DFT results

Calculations on orthorhombic Au4AgSn3 intermetallic (Pmm2, No. 25) with DFT (PBEsol) yield a lowest optical phonon frequency at Γ (imaginary shown as negative) of 24.73 cm-1.
With r2SCAN meta-GGA, we obtain for Mg4STe3 (Cm) a lowest optical phonon frequency at Γ (imaginary shown as negative) of 45.23 cm-1.
Calculations on monoclinic ZrNb5 intermetallic (C2/m, No. 12) with PET-MAD-S 1.6 (machine-learned potential) yield a lowest optical phonon frequency at Γ (imaginary shown as negative) of 113.0 cm-1.
Calculations on monoclinic Na2Hf2O5 (sodium hafnium oxide) (C2/m, No. 12) (+1.5% [100] uniaxial strain, lateral dimensions fixed) with DFT (PBEsol) yield a lowest optical phonon frequency at Γ (imaginary shown as negative) of 45.40 cm-1, an average high-frequency dielectric constant of 3.063 and a direction-averaged n(0) of 1.750.
With PET-OMAD-S (machine-learned potential), we obtain for rhombohedral KLi2Cu3P2 (potassium lithium copper phosphide) (R-3m, No. 166) a lowest optical phonon frequency at Γ (imaginary shown as negative) of 67.11 cm-1.
Calculations on cubic PdInSn intermetallic (F-43m, No. 216) with PET-OMAD-S (machine-learned potential) yield a lowest optical phonon frequency at Γ (imaginary shown as negative) of 129.8 cm-1.
Calculations on Sr2AgIn3 (Cm) with DFT (PBEsol) yield a lowest optical phonon frequency at Γ (imaginary shown as negative) of 60.31 cm-1, an electron-phonon mass enhancement parameter λ of 0.387 and an electronic mean free path ℓ at 300 K of 6.467 nm.
Calculations on rhombohedral Hg2Pb5S4Se3 (R3m, No. 160) with PET-OMat-S (machine-learned potential) yield a lowest optical phonon frequency at Γ (imaginary shown as negative) of -44.19 cm-1.
Calculations on monoclinic ordered Sc0.4In0.2Al0.4N (C2/m, No. 12) (under biaxial strain of +2% in the (001) plane) with DFT (PBEsol) yield a lowest optical phonon frequency at Γ (imaginary shown as negative) of 76.29 cm-1, an average high-frequency dielectric constant of 7.981 and a direction-averaged n(0) of 2.825.
With DFT (PBEsol), we obtain for SrNiSn2Si (I4mm) a lowest optical phonon frequency at Γ (imaginary shown as negative) of 99.55 cm-1.
With r2SCAN meta-GGA, we obtain for LuCoH6 (R-3m) (+2.25% biaxial strain in the (0001) plane) a lowest optical phonon frequency at Γ (imaginary shown as negative) of 46.52 cm-1, an average high-frequency dielectric constant of 7.221, a direction-averaged n(0) of 2.687 and a refractive index difference ne − no of 0.133.
With r2SCAN meta-GGA, we obtain for Li2MgZnN2 (R3m) (+4.5% shear strain between [11-20] and [1-100]) a lowest optical phonon frequency at Γ (imaginary shown as negative) of 197.0 cm-1, an average high-frequency dielectric constant of 5.329 and a direction-averaged n(0) of 2.308.
Calculations on corundum-type V2O3 with r2SCAN meta-GGA yield a lowest optical phonon frequency at Γ (imaginary shown as negative) of 163.2 cm-1.
Calculations on cubic LaZnCu4 intermetallic (F-43m, No. 216) with PET-OMat-S (machine-learned potential) yield a lowest optical phonon frequency at Γ (imaginary shown as negative) of 96.14 cm-1.
Calculations on trigonal Na2SnSTe2 (P3m1, No. 156) with r2SCAN meta-GGA yield a lowest optical phonon frequency at Γ (imaginary shown as negative) of 40.57 cm-1.
With DFT (PBEsol), we obtain for monoclinic Ag2SnPbBr6 (silver tin lead bromide) (Cm, No. 8) (under biaxial strain of +2% in the (001) plane) a lowest optical phonon frequency at Γ (imaginary shown as negative) of 12.14 cm-1, an average high-frequency dielectric constant of 4.661 and a direction-averaged n(0) of 2.159.
With r2SCAN meta-GGA, we obtain for rhombohedral YGaCO (R-3m, No. 166) a lowest optical phonon frequency at Γ (imaginary shown as negative) of 92.02 cm-1, an average high-frequency dielectric constant of 7.541 and a direction-averaged n(0) of 2.746.
With DFT-LDA, we obtain for tetragonal ordered W0.5Mo0.5Ru (P4/mmm, No. 123) a lowest optical phonon frequency at Γ (imaginary shown as negative) of 124.7 cm-1.
With r2SCAN meta-GGA, we obtain for monoclinic Rb2PdAsP (P2_1/m, No. 11) (under biaxial strain of +1.2% in the (001) plane) a lowest optical phonon frequency at Γ (imaginary shown as negative) of 42.02 cm-1, an average high-frequency dielectric constant of 6.506 and a direction-averaged n(0) of 2.551.
With r2SCAN meta-GGA, we obtain for D022 NbAl3 (uniaxially strained by -1% along [100]) a lowest optical phonon frequency at Γ (imaginary shown as negative) of 175.7 cm-1.
Calculations on tetragonal Ti2TaVGe2 (titanium tantalum vanadium germanide) (P-4m2, No. 115) (with the lattice vectors of Ti2ZrVGe2) with HSE06 hybrid DFT yield a lowest optical phonon frequency at Γ (imaginary shown as negative) of 107.2 cm-1.
Calculations on cubic Eu3InO (europium indium oxide) (Pm-3m, No. 221) with DFT (PBEsol) yield a lowest optical phonon frequency at Γ (imaginary shown as negative) of 66.66 cm-1.
Calculations on hexagonal diamond Si (P63/mmc) (+0.5% uniaxial strain along [0001]) with DFT (PBEsol) yield a lowest optical phonon frequency at Γ (imaginary shown as negative) of 96.08 cm-1, an average κL at 300 K of 101.2 W m-1 K-1, a basal-plane (⊥ c) lattice thermal conductivity at T = 300 K of 104.5 W m-1 K-1, a c-axis κ_lat at 300 K of 94.51 W m-1 K-1 and a directionally averaged lattice thermal conductivity at 300 K without isotope scattering of 106.0 W m-1 K-1. In experiments on unstrained Si (Fd-3m), the thermal conductivity is 157 W/(m K) (intrinsic, pure) and the thermal conductivity is 150 W/(m K) (bulk). In experiments on unstrained Si (diamond, Fd-3m), the thermal conductivity is 1.5 W/(cm K), or 150 W/(m K).
Calculations on Y4SiGeS2 (I-4m2) with PET-OMat-S (machine-learned potential) yield a lowest optical phonon frequency at Γ (imaginary shown as negative) of 97.15 cm-1.